First-principles data

1. orthorhombic Li2NiO2 (space group Immm), neutral V_Li, 45 atoms/cell: DFT-r2SCAN net spin magnetisation per cell 1 Bohr magnetons, max. atomic spin moment ms 0.104 Bohr magnetons